Relaxed structures from a DFT study of these cases:
- an O vacancy with added F near the interface of HfO2 on Si(001)
- an O vacancy near the interface of HfO2 on Si(001)

They can include metastable forms and reference structures, such as a clean host or a free molecule. Learned potentials proposed many of the starting structures, and made any amorphous part.

A periodic cell (FH4Hf39O89Si104, net moment 1 μB), relaxed in r2SCAN:
237
Lattice="10.8885 0 0 0 10.8885 0 -0.3885 -0.5417 31.6355" pbc="T T T"
O 1.317 9.333 0.153
O 1.195 4.136 0.259
Si 7.633 8.364 0.383
Si 0.158 10.473 0.409
Si 5.349 10.691 0.424
Si 2.408 3.061 0.539
Si 7.437 3.164 0.731
Si 5.824 4.961 0.726
Si 10.873 5.175 0.651
Si 2.382 8.205 0.686
Si 1.237 1.302 1.681
Si 9.319 9.465 1.691
Si 6.529 1.319 1.835
Si 9.303 4.01 1.917
Si 3.971 4.092 1.929
Si 6.692 6.78 1.898
Si 3.92 9.483 1.879
Si 1.137 6.731 1.973
Si 8.005 -0.036 3.11
Si 10.722 2.588 3.145
Si 2.548 0 3.18
Si 5.277 8.109 3.231
Si 10.622 8.136 3.202
Si 5.213 2.64 3.282
Si 2.583 5.427 3.277
Si 8.049 5.453 3.294
Si 9.35 1.287 4.542
Si 1.186 3.999 4.534
Si 1.151 9.506 4.524
Si 6.66 9.499 4.531
Si 3.871 1.299 4.632
Si 6.625 4.045 4.575
Si 3.908 6.788 4.629
Si 9.379 6.787 4.657
Si 5.286 -0.06 5.925
Si 10.692 -0.054 5.928
Si 8 2.67 5.91
Si 10.753 5.382 5.933
Si 7.981 8.15 5.948
Si 2.513 8.151 5.925
Si 2.519 2.677 5.956
Si 5.265 5.397 5.957
Si 1.157 1.313 7.295
Si 6.636 1.311 7.294
Si 3.894 4.035 7.318
Si 9.364 4.033 7.273
Si 1.198 6.755 7.313
Si 6.629 6.777 7.297
Si 3.905 9.482 7.281
Si 9.345 9.485 7.321
Si 2.544 -0.042 8.623
Si 8.01 5.41 8.619
Si 7.982 -0.046 8.68
Si 5.268 2.667 8.661
Si 10.704 2.682 8.654
Si 2.551 5.399 8.692
Si 5.249 8.116 8.651
Si 10.704 8.11 8.666
Si 3.88 1.301 10.013
Si 9.353 1.333 10.02
Si 1.169 4.028 10.042
Si 6.65 4.065 9.977
Si 9.348 6.739 10.031
Si 3.929 6.755 10.045
Si 1.205 9.483 9.99
Si 6.595 9.472 10.03
Si 10.745 -0.031 11.336
Si 8.005 2.731 11.342
Si 5.218 -0.056 11.383
Si 2.537 2.657 11.391
Si 5.301 5.376 11.38
Si 10.714 5.395 11.41
Si 2.554 8.132 11.36
Si 7.94 8.071 11.365
Si 6.579 1.403 12.629
Si 9.347 9.475 12.594
Si 3.936 4.002 12.725
Si 1.236 6.76 12.727
Si 1.185 1.302 12.783
Si 9.346 4.043 12.79
Si 6.619 6.708 12.812
Si 3.876 9.457 12.787
Si 7.985 0.025 13.794
Si 10.681 8.129 13.941
Si -0.151 2.699 14.138
Si 5.268 2.674 14.12
Si 2.654 5.405 14.059
Si 5.214 8.059 14.141
Si 2.526 -0.065 14.167
Si 7.984 5.349 14.209
Si 6.678 9.578 15.142
Si 9.224 1.303 15.296
Si 1.264 4.119 15.446
Si 9.466 6.755 15.397
Si 1.104 9.399 15.417
Si 3.979 1.238 15.528
Si 6.575 3.995 15.612
Si 3.916 6.687 15.633
Si 8.111 8.324 16.406
Si 10.321 10.587 16.53
Si 2.943 3.005 16.641
Si 1.985 7.608 16.634
Si 5.572 -0.042 16.74
Si 0.335 5.878 16.692
Si 7.675 2.273 16.776
Si 5.109 5.159 17.103
O 9.172 9.475 17.198
O 6.636 1.085 17.345
O 7.005 7.604 17.331
O 3.968 3.95 17.567
O 10.598 0.408 18.01
F 2.183 2.272 18.027
H 8.377 2.824 17.964
H 2.183 8.04 18.038
O 5.022 9.859 17.963
O -0.008 5.412 18.209
O 5.686 5.721 18.541
Hf 5.969 7.977 18.991
Hf 9.207 10.216 19.269
O 7.695 8.989 19.396
Hf 0.922 1.351 19.51
O 1.687 10.297 19.54
O 3.913 7.9 19.586
Hf 3.7 10.012 19.686
O 10.587 2.862 19.751
O 8.586 6.166 19.848
O 8.105 0.902 19.892
O 4.345 1.102 19.864
Hf 10.128 4.883 19.949
O 6.025 3.032 20.055
Hf 4.019 3.209 20.299
O 10.104 8.777 20.315
O 2.526 4.584 20.473
Hf 6.854 4.973 20.456
O 5.484 9.754 20.633
O 8.53 3.799 20.673
O 6.513 7.134 20.729
O 10.511 0.409 20.778
Hf 6.259 0.887 20.764
O 2.13 2.027 20.983
O 4.849 5.072 21.101
Hf 3.359 6.636 21.142
Hf 8.366 7.868 21.168
Hf 9.196 2.032 21.389
O 0.364 5.305 21.526
Hf 0.879 9.578 21.484
O 1.541 7.66 21.584
O 2.966 10.091 21.623
O 7.627 9.917 21.885
O 7.31 1.944 22.186
O 4.089 2.88 22.282
Hf 1.666 3.845 22.27
O 4.433 7.687 22.343
O 9.156 6.388 22.416
O -0.213 2.844 22.536
O 6.932 4.962 22.511
O 5.247 0.479 22.643
Hf 3.202 0.86 22.766
Hf 5.704 9.139 22.768
O 3.048 5.443 22.94
O 10.221 8.773 22.872
Hf 0.173 6.787 23.006
O 1.106 -0.201 23.236
O 7.428 7.986 23.24
Hf 5.048 4.557 23.261
O 9.242 0.787 23.385
O 2.041 2.289 23.642
Hf 8.635 9.776 23.721
Hf 7.864 6.036 24.027
Hf 0.22 1.506 24.083
Hf 6.789 1.506 24.105
O 0.873 5.062 24.055
O 1.658 7.75 24.348
O 6.031 3.278 24.428
O 6.689 10.374 24.434
O 3.316 -0.233 24.5
O 5.752 6.023 24.525
O 9.953 6.679 24.842
O 4.981 8.616 24.767
Hf 2.633 6.011 24.96
O 3.691 4.261 25.107
O 8.569 4.444 25.219
Hf 1.67 9.588 25.29
O 0.279 2.883 25.537
O 5.132 1.359 25.593
O 8.879 9.636 25.707
O 0.736 0.42 25.782
O 8.014 1.529 25.761
Hf 10.537 4.824 25.777
O 7.672 7.074 25.845
Hf 4.795 10.296 25.917
Hf 5.696 7.283 26.114
Hf 4.401 3.013 26.435
O 3.681 6.855 26.492
O 1.432 5.686 26.554
Hf 9.43 7.791 26.583
O 0.367 8.73 26.732
Hf 7.816 3.304 26.848
O 3.064 9.514 26.795
O 5.961 4.207 26.909
O 6.244 9.218 27.06
Hf 8.029 -0.124 27.321
Hf 0.498 1.844 27.363
O 2.527 2.711 27.352
O 9.796 3.399 27.353
O 9.91 6.01 27.515
O 9.837 0.517 27.868
O 4.513 0.336 27.953
O 7.106 1.707 28.014
Hf 2.374 6.693 28.14
O 6.145 6.747 28.119
O 8.92 8.92 28.221
O 1.451 0.241 28.549
O 7.851 4.331 28.744
O 3.704 5.296 28.677
Hf -0.054 9.743 28.71
O 4.757 2.96 28.77
Hf 3.139 9.954 28.837
Hf 5.885 4.904 28.896
Hf 10.112 4.641 29.027
O 1.651 8.488 29.008
O 0.548 2.992 29.091
O 6.951 -0.436 29.202
Hf 2.524 3.635 29.171
O 1.227 5.387 29.185
O 4.365 8.419 29.209
Hf 6.357 8.489 29.201
Hf 5.66 1.178 29.296
O 7.485 7.345 30.486
O 10.22 10.26 30.525
O 4.417 -0.06 30.63
O 2.789 2.424 30.739
O 5.367 4.862 30.803
H 7.243 2.287 30.878
O 9.785 5.123 30.915
H 2.646 6.989 31.162
O 6.073 8.998 31.557

A periodic cell (FH4Hf39O89Si104, charge -1), relaxed in r2SCAN:
237
Lattice="10.8885 0 0 0 10.8885 0 -0.3885 -0.5417 31.6355" pbc="T T T"
O 1.332 9.339 0.147
O 1.192 4.136 0.266
Si 7.638 8.371 0.374
Si 0.162 10.469 0.39
Si 5.362 10.702 0.422
Si 2.409 3.063 0.532
Si 10.871 5.179 0.645
Si 7.449 3.169 0.722
Si 5.831 4.963 0.713
Si 2.395 8.21 0.677
Si 1.237 1.303 1.668
Si 9.328 9.467 1.683
Si 6.54 1.327 1.832
Si 9.304 4.015 1.916
Si 3.977 4.096 1.919
Si 6.697 6.784 1.887
Si 3.93 9.491 1.87
Si 1.142 6.738 1.958
Si 8.016 -0.03 3.102
Si 10.727 2.592 3.136
Si 2.552 0.004 3.168
Si 5.283 8.114 3.221
Si 10.63 8.141 3.193
Si 5.222 2.646 3.273
Si 2.587 5.434 3.263
Si 8.052 5.459 3.288
Si 9.356 1.292 4.535
Si 1.19 4.008 4.52
Si 1.157 9.512 4.514
Si 6.666 9.506 4.52
Si 3.878 1.305 4.617
Si 6.629 4.05 4.567
Si 3.91 6.795 4.616
Si 9.384 6.794 4.647
Si 5.292 -0.053 5.915
Si 10.7 -0.047 5.919
Si 2.528 2.688 5.938
Si 8.006 2.676 5.904
Si 5.266 5.402 5.942
Si 10.757 5.389 5.925
Si 2.519 8.159 5.918
Si 7.986 8.158 5.938
Si 1.168 1.328 7.275
Si 6.64 1.319 7.288
Si 3.898 4.043 7.309
Si 9.367 4.041 7.268
Si 1.202 6.764 7.306
Si 6.628 6.782 7.277
Si 3.911 9.491 7.274
Si 9.35 9.494 7.31
Si 2.55 -0.021 8.612
Si 10.721 2.692 8.641
Si 8.002 5.418 8.608
Si 5.255 8.116 8.639
Si 7.99 -0.039 8.675
Si 5.271 2.676 8.656
Si 2.556 5.408 8.687
Si 10.707 8.121 8.66
Si 3.884 1.314 10.013
Si 9.371 1.345 10.004
Si 1.181 4.034 10.04
Si 6.646 4.076 9.975
Si 9.343 6.743 10.016
Si 3.934 6.762 10.041
Si 1.212 9.505 9.975
Si 6.596 9.472 10.016
Si -0.13 -0.012 11.339
Si 8.021 2.741 11.321
Si 2.559 8.157 11.343
Si 5.229 -0.054 11.373
Si 2.552 2.676 11.409
Si 5.289 5.375 11.396
Si 10.711 5.407 11.395
Si 7.938 8.072 11.364
Si 6.589 1.422 12.597
Si 9.35 9.485 12.582
Si 1.235 6.782 12.693
Si 1.195 1.319 12.801
Si 3.931 4.019 12.778
Si 9.352 4.05 12.78
Si 6.614 6.714 12.818
Si 3.879 9.47 12.786
Si 7.98 0.039 13.782
Si 10.687 8.14 13.939
Si 2.61 5.42 14.105
Si 2.553 -0.042 14.199
Si -0.143 2.729 14.16
Si 5.276 2.662 14.162
Si 7.987 5.346 14.218
Si 5.2 8.063 14.158
Si 6.673 9.593 15.134
Si 9.235 1.307 15.284
Si 9.465 6.766 15.401
Si 1.122 9.403 15.42
Si 1.274 4.098 15.513
Si 3.968 1.273 15.586
Si 6.571 4.002 15.632
Si 3.917 6.661 15.667
Si 3.406 3.445 16.306
Si 8.12 8.359 16.405
Si 10.337 10.602 16.538
Si 5.562 -0.029 16.749
Si 0.327 5.873 16.712
Si 1.985 7.61 16.663
Si 7.69 2.276 16.781
Si 5.179 5.201 17.168
O 9.18 9.498 17.194
O 6.648 1.088 17.341
O 6.999 7.681 17.329
O 4.091 4.021 17.826
O 10.604 0.43 18.01
H 8.405 2.802 17.972
O 5.021 9.882 17.981
H 2.135 8.059 18.067
O -0.027 5.433 18.231
F 2.445 2.324 18.514
O 5.815 5.797 18.58
Hf 5.994 8.001 19.029
Hf 9.22 10.234 19.287
O 7.725 8.987 19.418
Hf 0.96 1.371 19.487
O 1.679 10.291 19.542
O 3.919 7.892 19.58
Hf 3.688 9.997 19.702
O 10.576 2.845 19.776
O 8.085 0.901 19.895
O 4.315 1.074 19.942
O 8.589 6.17 19.86
O 5.978 3.023 20.04
Hf 10.12 4.869 19.966
Hf 3.933 3.193 20.075
O 10.127 8.762 20.284
Hf 6.833 4.984 20.439
O 2.469 4.546 20.476
O 8.504 3.787 20.648
O 5.492 9.751 20.633
O 10.486 0.385 20.785
Hf 6.235 0.942 20.766
O 6.531 7.164 20.782
O 4.81 5.083 21.022
O 2.042 1.935 21.101
Hf 3.34 6.619 21.125
Hf 8.407 7.862 21.181
Hf 9.204 2.025 21.381
O 0.355 5.272 21.547
Hf 0.863 9.571 21.475
O 1.515 7.644 21.574
O 2.949 10.074 21.638
O 7.639 9.887 21.893
O 7.314 1.964 22.186
O 4.015 2.908 22.198
Hf 1.688 3.793 22.27
O 4.41 7.677 22.325
O 9.137 6.334 22.423
O 6.888 4.942 22.493
O 5.256 0.499 22.642
O -0.218 2.824 22.56
Hf 3.215 0.896 22.71
Hf 5.713 9.108 22.73
O 10.165 8.718 22.825
O 3.035 5.444 22.924
Hf 0.161 6.753 22.996
Hf 5.001 4.519 23.19
O 1.045 -0.275 23.28
O 7.424 7.962 23.267
O 9.215 0.779 23.406
O 2.051 2.248 23.696
Hf 8.626 9.759 23.716
Hf 7.827 6.005 24.014
Hf 0.215 1.478 24.084
Hf 6.791 1.49 24.09
O 0.87 5.04 24.064
O 1.636 7.731 24.339
O 5.956 3.238 24.391
O 6.676 10.359 24.421
O 3.307 -0.244 24.477
O 5.719 5.987 24.509
O 4.974 8.589 24.744
O 9.939 6.655 24.841
Hf 2.621 5.997 24.94
O 3.655 4.241 25.079
O 8.547 4.414 25.214
Hf 1.665 9.588 25.244
O 0.248 2.859 25.539
O 5.146 1.331 25.603
O 8.86 9.614 25.709
O 0.736 0.405 25.8
O 7.995 1.514 25.772
Hf 10.521 4.806 25.764
O 7.654 7.03 25.85
Hf 4.786 10.272 25.878
Hf 5.677 7.254 26.085
Hf 4.391 2.998 26.384
O 1.417 5.661 26.546
O 3.664 6.834 26.486
Hf 9.413 7.771 26.567
O 0.35 8.714 26.723
O 3.06 9.49 26.776
Hf 7.808 3.286 26.854
O 5.947 4.182 26.891
O 6.234 9.198 27.046
Hf 8.012 -0.136 27.312
O 2.519 2.692 27.335
Hf 0.487 1.826 27.356
O 9.784 3.383 27.362
O 9.902 5.993 27.513
O 4.502 0.321 27.939
O 9.826 0.496 27.861
O 7.109 1.701 28.031
Hf 2.342 6.668 28.113
O 6.117 6.729 28.107
O 8.903 8.896 28.216
O 1.442 0.22 28.551
O 7.832 4.327 28.743
O 3.684 5.287 28.673
Hf -0.063 9.719 28.679
O 4.74 2.95 28.767
Hf 3.129 9.929 28.794
Hf 5.862 4.887 28.876
Hf 10.106 4.627 29.019
O 1.646 8.46 28.991
O 0.544 2.975 29.091
Hf 2.521 3.616 29.148
O 6.94 -0.449 29.191
O 1.212 5.367 29.183
O 4.383 8.44 29.241
Hf 6.365 8.475 29.17
Hf 5.639 1.163 29.277
O 7.488 7.348 30.482
O 10.213 10.235 30.509
O 4.432 -0.035 30.645
O 2.785 2.425 30.735
O 5.364 4.862 30.794
H 7.271 2.291 30.878
O 9.776 5.116 30.912
H 2.659 6.989 31.158
O 6.089 9.01 31.574

A periodic cell (FH4Hf39O89Si104, charge -1), relaxed in r2SCAN:
237
Lattice="10.8885 0 0 0 10.8885 0 -0.3885 -0.5417 31.6355" pbc="T T T"
O 1.344 9.351 0.158
O 1.197 4.149 0.279
Si 7.651 8.39 0.383
Si 0.169 10.476 0.394
Si 5.383 10.728 0.432
Si 2.408 3.07 0.544
Si 10.869 5.188 0.644
Si 7.46 3.178 0.738
Si 5.842 4.972 0.72
Si 2.407 8.222 0.685
Si 1.24 1.311 1.678
Si 9.339 9.477 1.697
Si 6.553 1.341 1.855
Si 9.313 4.027 1.93
Si 3.985 4.103 1.922
Si 6.706 6.797 1.892
Si 3.944 9.507 1.873
Si 1.148 6.748 1.96
Si 8.029 -0.019 3.117
Si 10.735 2.602 3.149
Si 2.561 0.015 3.174
Si 5.292 8.127 3.226
Si 10.641 8.151 3.202
Si 5.228 2.661 3.286
Si 2.595 5.442 3.265
Si 8.059 5.473 3.297
Si 9.367 1.302 4.548
Si 1.203 4.017 4.531
Si 1.168 9.523 4.522
Si 6.677 9.515 4.53
Si 3.884 1.317 4.628
Si 6.636 4.065 4.577
Si 3.92 6.805 4.62
Si 9.393 6.805 4.656
Si 5.301 -0.042 5.922
Si 10.711 -0.038 5.93
Si 8.013 2.688 5.91
Si 10.768 5.399 5.931
Si 2.529 8.167 5.922
Si 7.998 8.168 5.95
Si 2.537 2.697 5.957
Si 5.275 5.417 5.954
Si 1.175 1.332 7.292
Si 6.65 1.329 7.295
Si 3.911 4.057 7.323
Si 9.378 4.05 7.271
Si 1.212 6.774 7.312
Si 6.641 6.793 7.291
Si 3.919 9.5 7.277
Si 9.361 9.504 7.323
Si 2.56 -0.023 8.624
Si 10.721 2.7 8.65
Si 8.02 5.425 8.616
Si 5.263 8.133 8.646
Si 7.998 -0.026 8.684
Si 5.286 2.686 8.667
Si 2.564 5.423 8.697
Si 10.72 8.129 8.671
Si 3.894 1.321 10.015
Si 9.377 1.35 10.022
Si 1.184 4.044 10.041
Si 6.673 4.079 9.987
Si 3.942 6.785 10.049
Si 9.356 6.754 10.026
Si 1.219 9.508 9.997
Si 6.605 9.487 10.025
Si -0.12 -0.003 11.357
Si 5.23 -0.043 11.387
Si 2.544 2.671 11.4
Si 8.038 2.745 11.359
Si 5.312 5.396 11.38
Si 10.717 5.406 11.409
Si 7.953 8.09 11.368
Si 2.571 8.168 11.379
Si 6.602 1.407 12.624
Si 9.361 9.495 12.602
Si 3.945 4.024 12.72
Si 1.234 6.78 12.713
Si 1.205 1.326 12.822
Si 9.384 4.049 12.821
Si 6.631 6.727 12.809
Si 3.875 9.51 12.821
Si 8 0.039 13.841
Si 10.701 8.156 13.972
Si 5.28 2.664 14.111
Si 2.63 5.413 14.06
Si 5.219 8.085 14.138
Si -0.097 2.729 14.216
Si 7.991 5.356 14.212
Si 2.552 0.005 14.258
Si 6.677 9.581 15.173
Si 9.257 1.317 15.337
Si 9.47 6.756 15.4
Si 1.384 4.09 15.547
Si 1.104 9.44 15.462
Si 3.968 1.38 15.628
Si 6.555 4.007 15.584
Si 3.911 6.699 15.592
Si 8.097 8.299 16.452
Si 1.998 7.623 16.634
Si 10.306 10.593 16.633
Si 0.358 5.868 16.692
Si 5.545 -0.007 16.757
Si 7.669 2.3 16.784
Si 3.16 3.226 16.947
Si 4.958 5.052 17.025
F 1.48 1.277 17.167
O 9.148 9.433 17.221
O 6.647 1.098 17.334
O 6.963 7.54 17.311
H 8.352 2.872 17.971
H 2.206 8.023 18.044
O 5.009 9.874 17.965
O 10.41 0.368 18.135
O -0.007 5.448 18.211
O 2.754 2.832 18.518
O 5.543 5.601 18.486
Hf 5.925 7.936 18.977
Hf 1.11 1.452 19.185
O 7.656 8.913 19.386
Hf 9.172 10.192 19.369
O 1.696 10.36 19.494
O 3.884 7.873 19.58
O 10.643 2.823 19.701
Hf 3.681 9.989 19.706
O 8.561 6.095 19.841
O 8.053 0.887 19.87
Hf 10.127 4.825 19.926
O 4.319 1.032 19.974
O 5.956 2.975 20.023
Hf 3.92 3.18 20.277
Hf 6.814 4.888 20.422
O 10.072 8.698 20.367
O 8.52 3.723 20.589
O 2.494 4.646 20.567
O 5.482 9.704 20.644
O 6.464 7.036 20.662
O 10.502 0.367 20.759
Hf 6.236 0.885 20.776
O 2.101 2.019 21.009
O 4.832 5.025 21.108
Hf 8.309 7.788 21.129
Hf 3.332 6.616 21.153
Hf 9.243 1.977 21.324
O 0.298 5.274 21.536
Hf 0.842 9.629 21.456
O 1.524 7.656 21.576
O 2.93 10.064 21.624
O 7.647 9.891 21.861
O 7.336 1.929 22.166
O 4.068 2.851 22.319
Hf 1.628 3.822 22.276
O 4.437 7.67 22.342
O 9.141 6.394 22.426
O -0.246 2.826 22.542
O 6.933 4.931 22.479
O 5.244 0.47 22.653
Hf 3.178 0.887 22.713
Hf 5.679 9.132 22.753
O 10.255 8.78 22.934
O 3.055 5.436 22.968
Hf 0.169 6.795 22.983
O 1.097 -0.206 23.243
Hf 5.037 4.513 23.238
O 7.381 7.956 23.206
O 9.224 0.752 23.395
O 2.017 2.271 23.665
Hf 8.629 9.742 23.693
Hf 7.838 6.016 24.002
Hf 0.195 1.488 24.077
Hf 6.797 1.489 24.065
O 0.861 5.055 24.052
O 6.084 3.272 24.421
O 1.663 7.727 24.358
O 6.67 10.355 24.441
O 3.304 -0.245 24.48
O 5.732 5.996 24.513
O 9.943 6.668 24.839
O 4.956 8.592 24.762
Hf 2.627 5.982 24.948
O 3.684 4.222 25.113
O 8.555 4.438 25.205
Hf 1.662 9.589 25.237
O 0.249 2.869 25.537
O 5.122 1.359 25.566
O 8.862 9.62 25.697
O 0.72 0.405 25.787
O 8.011 1.512 25.751
Hf 10.517 4.814 25.758
O 7.65 7.061 25.828
Hf 4.796 10.292 25.872
Hf 5.672 7.261 26.093
Hf 4.369 2.979 26.44
O 1.411 5.643 26.549
O 3.663 6.823 26.502
Hf 9.412 7.781 26.556
O 0.352 8.718 26.73
Hf 7.777 3.294 26.801
O 3.059 9.493 26.769
O 5.92 4.196 26.904
O 6.235 9.214 27.048
Hf 8.008 -0.125 27.284
O 9.753 3.378 27.346
Hf 0.465 1.831 27.351
O 2.492 2.695 27.358
O 9.89 5.998 27.506
O 4.491 0.348 27.923
O 9.817 0.495 27.863
O 7.081 1.712 27.988
Hf 2.314 6.656 28.112
O 6.117 6.745 28.115
O 8.893 8.897 28.212
O 1.432 0.222 28.545
O 7.821 4.333 28.729
O 3.66 5.295 28.704
Hf -0.071 9.722 28.677
O 4.724 2.96 28.778
Hf 3.124 9.93 28.769
Hf 5.854 4.899 28.876
Hf 10.057 4.622 29.006
O 1.653 8.46 28.991
O 0.507 2.976 29.09
O 6.95 -0.424 29.184
Hf 2.482 3.625 29.166
O 1.18 5.366 29.186
Hf 6.394 8.497 29.167
Hf 5.637 1.173 29.268
O 4.417 8.497 29.267
O 7.506 7.37 30.493
O 10.214 10.232 30.515
O 4.464 0.011 30.669
O 2.767 2.425 30.741
O 5.381 4.867 30.802
H 7.283 2.293 30.896
O 9.761 5.106 30.913
H 2.668 6.997 31.167
O 6.114 9.037 31.595

A periodic cell (FH4Hf39O89Si104, net moment 1 μB), relaxed in r2SCAN:
237
Lattice="10.8885 0 0 0 10.8885 0 -0.3885 -0.5417 31.6355" pbc="T T T"
O 1.33 9.339 0.151
O 1.195 4.135 0.262
Si 7.636 8.373 0.371
Si 0.166 10.475 0.394
Si 5.356 10.701 0.421
Si 2.415 3.066 0.526
Si 10.876 5.179 0.643
Si 7.448 3.168 0.725
Si 5.833 4.965 0.712
Si 2.393 8.21 0.681
Si 1.244 1.306 1.67
Si 9.327 9.469 1.681
Si 6.537 1.326 1.833
Si 9.308 4.016 1.915
Si 3.979 4.097 1.918
Si 6.698 6.785 1.888
Si 3.929 9.49 1.876
Si 1.144 6.736 1.964
Si 8.015 -0.031 3.103
Si 10.731 2.593 3.138
Si 2.553 0.006 3.173
Si 5.285 8.113 3.224
Si 10.629 8.142 3.193
Si 5.22 2.648 3.276
Si 2.59 5.431 3.268
Si 8.054 5.46 3.288
Si 9.358 1.292 4.536
Si 1.195 4.004 4.528
Si 1.157 9.511 4.517
Si 6.669 9.504 4.524
Si 3.878 1.306 4.625
Si 6.631 4.051 4.57
Si 3.915 6.793 4.622
Si 9.385 6.793 4.65
Si 5.294 -0.054 5.918
Si 10.7 -0.049 5.924
Si 8.008 2.676 5.905
Si 10.761 5.388 5.927
Si 2.52 8.157 5.92
Si 7.989 8.156 5.944
Si 2.528 2.683 5.954
Si 5.272 5.403 5.953
Si 1.165 1.319 7.291
Si 6.644 1.317 7.291
Si 3.903 4.042 7.318
Si 9.371 4.039 7.268
Si 1.205 6.761 7.309
Si 6.636 6.783 7.292
Si 3.912 9.489 7.275
Si 9.352 9.49 7.318
Si 2.552 -0.036 8.623
Si 8.016 5.414 8.616
Si 5.256 8.123 8.648
Si 7.991 -0.04 8.682
Si 5.278 2.672 8.663
Si 10.713 2.69 8.652
Si 2.557 5.408 8.693
Si 10.712 8.116 8.667
Si 3.886 1.308 10.017
Si 9.366 1.338 10.02
Si 1.18 4.032 10.045
Si 6.662 4.068 9.982
Si 9.355 6.74 10.03
Si 3.935 6.767 10.047
Si 1.214 9.489 9.994
Si 6.598 9.478 10.03
Si -0.123 -0.016 11.347
Si 5.221 -0.051 11.395
Si 2.543 2.662 11.406
Si 8.02 2.734 11.354
Si 5.304 5.381 11.383
Si 10.719 5.395 11.419
Si 2.561 8.141 11.378
Si 7.945 8.074 11.368
Si 6.579 1.416 12.637
Si 9.358 9.483 12.588
Si 3.938 4.019 12.739
Si 1.242 6.757 12.739
Si 1.2 1.311 12.816
Si 9.369 4.035 12.811
Si 6.621 6.711 12.813
Si 3.871 9.476 12.813
Si 7.991 0.033 13.81
Si 10.693 8.145 13.966
Si 2.646 5.395 14.113
Si 5.211 8.062 14.149
Si 2.545 -0.03 14.236
Si -0.113 2.712 14.199
Si 5.271 2.683 14.153
Si 7.988 5.345 14.211
Si 6.68 9.574 15.139
Si 9.244 1.297 15.313
Si 9.466 6.745 15.395
Si 1.106 9.416 15.46
Si 3.975 1.315 15.611
Si 6.588 4.004 15.631
Si 1.337 4.073 15.555
Si 3.92 6.701 15.66
Si 8.091 8.298 16.414
Si 10.275 10.555 16.59
Si 5.569 -0.034 16.746
Si 0.338 5.864 16.705
Si 1.98 7.61 16.666
Si 7.69 2.271 16.796
Si 2.866 2.901 16.996
Si 5.131 5.174 17.141
O 9.132 9.423 17.204
O 6.661 1.072 17.346
O 6.943 7.594 17.288
F 1.574 1.54 17.391
O 4.033 3.989 17.675
H 8.388 2.821 17.984
O 5.018 9.855 17.951
O 10.429 0.353 18.079
H 2.152 8.019 18.078
O -0.03 5.449 18.223
O 5.732 5.75 18.56
Hf 5.956 7.965 18.995
Hf 9.146 10.212 19.339
Hf 0.93 1.368 19.399
O 7.674 8.933 19.378
O 1.672 10.301 19.514
O 3.906 7.912 19.573
O 10.573 2.861 19.707
Hf 3.689 10.028 19.675
O 4.304 1.116 19.818
O 8.557 6.15 19.838
O 8.048 0.917 19.9
O 5.985 3.038 20.037
Hf 10.109 4.873 19.95
Hf 3.947 3.245 20.171
O 10.091 8.757 20.329
O 2.49 4.635 20.448
Hf 6.835 4.973 20.453
O 5.483 9.796 20.625
O 10.503 0.418 20.749
Hf 6.203 0.979 20.748
O 8.509 3.785 20.656
O 6.49 7.137 20.752
O 2.093 2.053 20.924
O 4.821 5.087 21.062
Hf 3.339 6.654 21.131
Hf 8.355 7.843 21.175
Hf 9.196 2.026 21.37
O 0.344 5.304 21.522
Hf 0.861 9.596 21.458
O 1.527 7.671 21.57
O 2.948 10.112 21.601
O 7.689 9.861 21.843
O 7.307 1.963 22.188
O 4.031 2.904 22.208
Hf 1.665 3.842 22.237
O 4.411 7.717 22.333
O 9.142 6.367 22.416
O -0.221 2.848 22.516
O 6.905 4.943 22.504
O 5.234 0.512 22.624
Hf 3.193 0.883 22.732
Hf 5.714 9.143 22.725
O 3.033 5.459 22.919
O 10.229 8.765 22.884
Hf 0.167 6.789 22.993
O 1.094 -0.198 23.224
Hf 5.006 4.545 23.215
O 7.416 7.973 23.247
O 9.235 0.787 23.372
O 2.03 2.294 23.622
Hf 8.639 9.77 23.704
O 0.866 5.065 24.046
Hf 7.84 6.021 24.018
Hf 0.21 1.512 24.062
Hf 6.791 1.506 24.097
O 1.651 7.753 24.336
O 5.944 3.249 24.409
O 6.692 10.374 24.372
O 3.308 -0.214 24.482
O 5.728 6.009 24.506
O 4.982 8.619 24.747
O 9.942 6.674 24.835
Hf 2.622 6.014 24.942
O 3.66 4.26 25.077
O 8.555 4.428 25.21
Hf 1.659 9.598 25.256
O 0.27 2.884 25.522
O 5.163 1.333 25.613
O 8.854 9.628 25.7
O 0.724 0.424 25.765
O 8.009 1.529 25.757
Hf 10.53 4.826 25.76
O 7.66 7.051 25.842
Hf 4.778 10.283 25.899
Hf 5.685 7.277 26.086
Hf 4.415 3.017 26.381
O 1.423 5.684 26.543
O 3.673 6.854 26.479
Hf 9.418 7.788 26.566
O 0.352 8.738 26.713
O 3.049 9.513 26.777
Hf 7.824 3.299 26.857
O 5.966 4.203 26.889
O 6.238 9.217 27.042
Hf 8.022 -0.126 27.312
Hf 0.501 1.843 27.343
O 2.535 2.703 27.323
O 9.802 3.401 27.349
O 9.908 6.011 27.509
O 4.505 0.324 27.948
O 9.835 0.515 27.853
O 7.111 1.707 28.018
Hf 2.365 6.687 28.119
O 6.133 6.745 28.102
O 8.911 8.917 28.212
O 1.447 0.238 28.536
O 7.847 4.332 28.74
O 3.703 5.297 28.663
Hf -0.06 9.74 28.684
O 4.755 2.959 28.754
Hf 3.129 9.947 28.816
Hf 5.879 4.901 28.877
Hf 10.125 4.642 29.016
O 1.644 8.478 28.99
O 0.56 2.988 29.077
Hf 2.537 3.626 29.14
O 6.944 -0.44 29.191
O 1.23 5.38 29.177
O 4.368 8.429 29.214
Hf 6.357 8.485 29.175
Hf 5.649 1.174 29.278
O 7.483 7.352 30.477
O 10.224 10.252 30.512
O 4.422 -0.046 30.637
O 2.794 2.432 30.728
O 5.37 4.862 30.791
H 7.266 2.287 30.879
O 9.788 5.122 30.908
H 2.659 6.992 31.161
O 6.08 9.008 31.565
